According to GGA-PBEsol, Sn2PbCaO6 (P4mm, no. 99) has a formation energy of -1.85 eV/atom.
At the GGA-PBE level, BaCaRu2O6 (Imm2) shows a formation energy of -1.74 eV/atom.
At the rev-vdW-DF2 level, WZrHfSe6 (P3m1, no. 156) shows a formation energy of -0.95 eV/atom.
According to PBE+U, WFe2Sr5O10 (I4/mmm, no. 139) has a formation energy of -2.45 eV/atom.
At the rev-vdW-DF2 level, MnPtGe (P42/mmc) shows a formation energy of -0.14 eV/atom.
According to GGA-PBE, VNbTi2Se8 (Pmmm, no. 47) (remark: doubtful: it includes the strain energy of another functional's geometry) has a formation energy of -0.77 eV/atom.
At the DFT-LDA level, Ni6FeMn (P4/mmm, no. 123) (remark: doubtful: it includes the strain energy of another functional's geometry) shows a formation energy of -0.09 eV/atom.
At the GGA-PBE level, PbSiGe2 (P3m1) (remark: doubtful: it includes the strain energy of another functional's geometry) shows a formation energy of 0.29 eV/atom.
According to GGA-PBE, Ni2PrSb2 (P4/nmm, no. 129) has a formation energy of -0.65 eV/atom.
According to PET-MAD-S 1.6 (machine-learned potential), PbHgSe2 (P4/mmm, no. 123) has a formation energy of -0.37 eV/atom.
At the SCAN level, Sc2YTiO6 (R32, no. 155) (remark: doubtful: it includes the strain energy of another functional's geometry) shows a formation energy of -3.54 eV/atom.
According to r²SCAN+D3(BJ), Ga3PAs2 (P3m1, no. 156) (P3m1 chemical order, 17% hetero-pairs) (remark: doubtful: it includes the strain energy of another functional's geometry) has a formation energy of -0.45 eV/atom.
According to SevenNet-l3i5 (machine-learned potential), NaLiNbSe2 (P3m1) (remark: doubtful: it includes the strain energy of another functional's geometry) has a formation energy of -0.65 eV/atom.
According to PET-MAD-S 1.6 (machine-learned potential), 8H-ZnS (P6_3mc, no. 186) (relaxed from P63mc polymorph 1) has a formation energy of -1.02 eV/atom. In the lab, ZnS (zinc blende, F-43m) shows a formation enthalpy of -203 kJ/mol (298 K).
According to revTPSS, In2HgTe4 (Ama2, no. 40) (remark: doubtful: it includes the strain energy of another functional's geometry) has a formation energy of -0.24 eV/atom.
At the GGA-PBE level, SnPbSSe (Pmm2, no. 25) shows a formation energy of -0.48 eV/atom.
At the revPBE level, PbGeCSi (R3m, no. 160) shows a formation energy of 0.32 eV/atom.
At the LAK level, Ge13C3 (Cm) (remark: doubtful: it includes the strain energy of another functional's geometry) shows a formation energy of 0.47 eV/atom.
According to SCAN, Al4C2Sn (R3m, no. 160) (remark: doubtful: it includes the strain energy of another functional's geometry) has a formation energy of 0.03 eV/atom.
At the GGA-PBEsol level, Sc2CoSiN4 (P-6m2) shows a formation energy of -0.84 eV/atom.
At the GGA-PBE level, TaAl (R-3m) shows a formation energy of -0.07 eV/atom. In the lab, TaAl (phase not stated) shows a formation enthalpy of -0.416 eV/atom (298 K).
According to GGA-PBE, Sn2CuCo (P-6m2, no. 187) has a formation energy of -0.01 eV/atom.
According to PET-OMAD-S (machine-learned potential), BiInK2I6 (Fm-3m, no. 225) has a formation energy of -0.93 eV/atom.
At the r²SCAN level, CdAg5Ge2 (Pmm2, no. 25) shows a formation energy of 0.12 eV/atom.